DFT results

According to DFT (PBEsol), rhombohedral GaBP₂ [#160] has a heat of formation of -0.2 eV per atom.
At the PET-MAD-S 1.6 (machine-learned potential) level, rhombohedral Sr₂NBr (strontium nitride bromide) [#166] shows a heat of formation of -1.6 eV per atom.
According to DFT (PBEsol), tetragonal Hf₄Si₃GeS₄ [#121] has a heat of formation of -1.2 eV per atom.
According to r2SCAN meta-GGA, TiNb2C3 [P-3m1] has a heat of formation of -0.8 eV per atom.
At the PW91 level, tetragonal ZrIrSi₃ [#107] (remark: doubtful: it includes the strain energy of another functional's geometry) shows a heat of formation of -0.5 eV per atom.
According to DFT-LDA, half-Heusler titanium cobalt antimonide has a heat of formation of -0.8 eV per atom.
According to PET-OMAD-S (machine-learned potential), tetragonal Ta₃TiC₄ [#123] has a heat of formation of -0.8 eV per atom.
According to PET-OMat-S (machine-learned potential), tetragonal Ga₂AlP₂As [#119] has a heat of formation of -0.5 eV per atom.
At the SCAN level, cubic ZrPtGe [#216] shows a heat of formation of -1.3 eV per atom.
At the PET-OMat-S+D3(BJ) (machine-learned potential) level, trigonal GaAl₂NP₂ [#156] shows a heat of formation of -0.5 eV per atom.
According to DFT (PBE), trigonal TaTiMoP₃ [#156] has a heat of formation of -0.9 eV per atom.
According to WC, BiGaN2 [P-4m2] (remark: doubtful: it includes the strain energy of another functional's geometry) has a heat of formation of 0.4 eV per atom.
According to PET-OMAD-S (machine-learned potential), hexagonal YZnSn [#194] has a heat of formation of -0.6 eV per atom.
At the r2SCAN meta-GGA level, orthorhombic W₂PdB₂ [#71] shows a heat of formation of -0.2 eV per atom.
According to DFT (PBE), Ga3BP4 [P-43m] has a heat of formation of -0.3 eV per atom.
As measured, CdS (ZnS type) has a formation enthalpy of -162 kJ/mol, or -0.84 eV/atom. According to revPBE+D3(BJ), rock-salt cadmium(II) sulfide [#225] has a heat of formation of -0.7 eV per atom.